Simulation summary

* rhombohedral chromium(III) chloride [R-3, no. 148], 2D sheet, thickness 1 layer: optB88-vdW largest on-site spin moment 2.938 μB